DFT results

With HSE06 on r2SCAN geometries, we obtain for MgZnO2 (Pmc21) with Cl on 6.25% of the O sites (2.6×10²¹ cm⁻³) (ordered alloy, periodic array of neutral dopants, site beside 2 Mg and 2 Zn, at the undoped r2SCAN lattice, site symmetry m, no spin-orbit coupling) (remark: not checked against measurements; another form is close in energy, and other methods may prefer it) an electron Fermi energy (EF − Ec) with the donors replaced by host atoms and their electrons compensated by jellium of 1.692 eV.
Calculations on anatase TiO2:Sb (I41/amd) with Sb_Ti on 3.12% of Ti sites, 9.1×10²⁰ cm⁻³ (periodic array of neutral dopants, at the undoped r2SCAN lattice, no spin-orbit coupling) with DFT-r2SCAN (remark: not checked against measurements) yield an electron Fermi energy (EF − Ec) with the donors replaced by host atoms and their electrons compensated by jellium of 0.317 eV.